{"formula": "CsRbC2O2", "sg": "Cmcm, orthorhombic", "xc": "revTPSS", "remark": "doubtful: it includes the strain energy of another functional's geometry", "E_form [eV per atom]": -0.85}
{"formula": "Ga5AlN5As", "sg": "P3, trigonal", "xc": "GGA-PBEsol", "remark": "doubtful", "direction-averaged optical dielectric constant": 7.202, "isotropically averaged refractive index n(λ → ∞)": 2.684}
{"formula": "CrCo2In", "sg": "Fm-3m", "case": "Ag substituting for In, 1 in 8", "xc": "GGA-PBEsol", "electronic density of states near the Fermi level (within about 0.4 eV) [states/eV per atom]": 1.231, "DOS spin polarization near E_F [%]": 59.07, "net μ_spin per cell [μB]": 23.47, "largest local magnetic moment (spin contribution) [μB]": 1.690}
{"formula": "Pb4Sn2Se3Te3", "sg": "P1", "case": "neutral Sn-on-Se antisite (site 1 of 3), 24-atom cell, from the pure elements", "xc": "GGA-PBEsol", "E_f [eV]": 2.06}
{"formula": "Rb2MgFeH6", "sg": "P-3m1", "case": "neutral H vacancy, 60-atom cell", "xc": "r2SCAN+rVV10", "net μ_spin per cell [μB]": 1, "largest local magnetic moment (spin contribution) [μB]": 1.219}
{"formula": "MgCuAs", "case": "(11-20) film, about 8 Å thick (on the ordered crystal's own axes), with Zn for the outermost Mg", "xc": "HSE", "E_vac − E_CBM [eV]": 4.27}
{"formula": "Co-Al compound Co3Al", "sg": "Fm-3m, cubic", "case": "iridium dopant on a cobalt site (Ir_Co) (next to 4 Al and 4 Co), 1 in 24", "xc": "r²SCAN", "electronic density of states near the Fermi level (within about 0.4 eV) [states/eV per atom]": 0.780, "DOS spin polarization near E_F [%]": -58.48, "net μ_spin per cell [μB]": 38.07, "largest local magnetic moment (spin contribution) [μB]": 2.112}
{"formula": "strontium palladium bismuth oxide (SrPdBi2O6)", "sg": "R3, rhombohedral", "case": "silver dopant on a palladium site (Ag_Pd), 1 in 4", "xc": "r2SCAN+D3(BJ)-ATM", "remark": "doubtful: the cells may differ in a second way, such as a distortion that only some of them made, so their differences needn't come from the stated change", "substitution energy E_sub [eV]": 0.77}
{"formula": "strontium copper oxide (Sr2Cu3O5)", "sg": "Cmmm, orthorhombic", "case": "(100) surface, 5.8 Å film", "xc": "r2SCAN+D3(BJ)", "surface energy γ [J/m2]": 1.24}
{"formula": "A15 V3Ge", "sg": "Pm-3n, cubic", "case": "rhodium dopant on a germanium site (Rh_Ge), 1 in 8", "xc": "HSE12", "electronic density of states near the Fermi level (within about 0.4 eV) [states/eV per atom]": 0.623}
{"formula": "LaIr", "sg": "P63/mmc", "case": "(10-10) surface, 15.4 Å film", "xc": "GGA-PBEsol", "electronic density of states near the Fermi level (within about 0.2 eV) [states/eV per atom]": 0.485}
{"formula": "Mo-Fe-Rh-Ni compound MoFeRhNi", "sg": "I-4m2, tetragonal", "case": "(100) surface, 9.1 Å film", "xc": "GGA-PBEsol", "electronic density of states near the Fermi level (within about 0.2 eV) [states/eV per atom]": 1.064, "DOS spin polarization near E_F [%]": -9.93, "largest local magnetic moment (spin contribution) [μB]": 2.804}
{"formula": "calcium bismuth oxide (Ca4Bi6O13)", "sg": "Pm, monoclinic", "case": "sodium dopant on a calcium site (Na_Ca), 1 in 8", "xc": "GGA-PBEsol", "substitution energy E_sub [eV]": 4.33}
{"formula": "Sc-W-Ru compound Sc4WRu5", "sg": "P4/mmm, tetragonal", "case": "(110) surface, 6.6 Å film", "xc": "r²SCAN", "mean distance to the closest neighbouring atom [Å]": 2.661, "film thickness t from the outermost nuclear positions [Å]": 4.734, "shortest nearest-neighbor distance [Å]": 2.508}
{"formula": "scandium zirconium bismuth arsenide (Sc2Zr2BiAs)", "sg": "I4mm, tetragonal", "case": "neutral bismuth vacancy (V_Bi), 30-atom cell", "xc": "HISS", "electronic density of states near the Fermi level (within about 0.4 eV) [states/eV per atom]": 0.729}
{"formula": "PbVO3Cl", "sg": "Pnma, orthorhombic", "case": "(001) surface, 10.7 Å film", "xc": "HSE", "E_vac − E_CBM [eV]": 4.90}
{"formula": "HfSnPtSe6", "case": "V substituting for Sn in a sheet, 1 in 4", "xc": "HSE", "remark": "doubtful: the moment doesn't fit the electron count, so bands are partly filled on this k-mesh", "calculated maximum gap around the Fermi energy [eV]": 1.385, "calculated energy separation between the highest filled and lowest empty states [eV]": 0.000, "net μ_spin per cell [μB]": 2, "largest local magnetic moment (spin contribution) [μB]": 1.889}
{"formula": "scandium indium nitride (ScIn2N3)", "sg": "Immm, orthorhombic", "case": "neutral scandium vacancy (V_Sc), 30-atom cell", "xc": "MS-B86bl", "net μ_spin per cell [μB]": 2.921, "largest local magnetic moment (spin contribution) [μB]": 0.214}
{"formula": "Ra2TeH2", "case": "(101)-cut slab, about 8 Å thick (on the ordered crystal's own axes), with F for the outermost H", "xc": "GGA-PBEsol", "out-of-plane distance between the outermost atoms [Å]": 6.779, "separation between a replacement atom and the closest atom in the rest of the thin film [Å]": 2.608}
{"formula": "gallium sulfide (Ga2S3)", "sg": "Cm, monoclinic", "case": "(010) surface, 5.5 Å film", "xc": "GGA-PBEsol", "ionization energy [eV]": 5.60}
{"formula": "Ta4Al2CN", "sg": "P-3m1, trigonal", "xc": "SevenNet-0 (machine-learned potential)", "G_Hill [GPa]": 59.64, "VRH-averaged elastic modulus E [GPa]": 163.7, "elastic stiffness c11 [GPa]": 274.0, "elastic stiffness c12 [GPa]": 159.3, "elastic stiffness c13 [GPa]": 186.0, "elastic stiffness c33 [GPa]": 337.0}
{"formula": "HfV3In2C2", "sg": "P3m1", "case": "(11-20) surface, 7.6 Å film", "xc": "HSE", "work function [eV]": 3.50}
{"formula": "In3Al3P5As", "sg": "P1, triclinic", "xc": "r²SCAN", "length of lattice vector a [Å]": 4.042, "unit cell dimension b [Å]": 7.005, "unit-cell parameter c [Å]": 10.69}
{"formula": "η-carbide-type Ti4Cu2O", "case": "manganese dopant on a copper site (Mn_Cu), 1 in 8", "xc": "optPBE-vdW", "electronic density of states near the Fermi level (within about 0.4 eV) [states/eV per atom]": 0.912, "DOS spin polarization near E_F [%]": -2.85, "net μ_spin per cell [μB]": 1.789, "largest local magnetic moment (spin contribution) [μB]": 0.178}
{"formula": "Mg6RhAg", "sg": "I4/mmm", "case": "(100) surface, 6.8 Å film", "xc": "HSE", "remark": "doubtful: it includes the strain energy of another functional's geometry", "surface energy γ [J/m2]": 0.91}
{"formula": "Zr-Mn-Pb compound Zr6MnPb2", "sg": "P-62m, hexagonal", "xc": "optB88-vdW", "electronic density of states near the Fermi level (within about 0.4 eV) [states/eV per atom]": 1.084}
{"formula": "LiTi3O6", "sg": "R3", "case": "neutral Li vacancy, 40-atom cell", "xc": "HSE", "electronic density of states near the Fermi level (within about 0.4 eV) [states/eV per atom]": 0.063, "DOS spin polarization near E_F [%]": 68.18, "net μ_spin per cell [μB]": 3, "largest local magnetic moment (spin contribution) [μB]": 0.411}
{"formula": "Pd-Au compound Pd4Au5", "sg": "Immm, orthorhombic", "xc": "PET-OMat-S (machine-learned potential)", "remark": "without LO-TO splitting", "top zone-centre optical mode [1/cm]": 168}
{"formula": "PtTe2", "sg": "P-3m1", "case": "Fe substituting for Pt, 1 in 9", "xc": "r2SCAN+rVV10", "electronic density of states near the Fermi level (within about 0.4 eV) [states/eV per atom]": 0.333}
{"formula": "ruthenium aluminum silicide (Ru2AlSi)", "sg": "P4/mmm, tetragonal", "case": "iron dopant on a ruthenium site (Fe_Ru), 1 in 16", "xc": "rMS-RPBEl", "electronic density of states near the Fermi level (within about 0.4 eV) [states/eV per atom]": 0.449}
{"formula": "Sc-Ru-Zn-Ga compound Sc3Ru3ZnGa8", "sg": "R3m, rhombohedral", "case": "close pair", "xc": "r2SCAN+SOC", "electronic density of states near the Fermi level (within about 0.4 eV) [states/eV per atom]": 0.359}
{"formula": "titanium indium nitride (Ti5In2N3)", "sg": "R-3m, rhombohedral", "case": "gallium dopant on an indium site (Ga_In), 1 in 8", "xc": "GGA-PBEsol", "electronic density of states near the Fermi level (within about 0.4 eV) [states/eV per atom]": 0.509}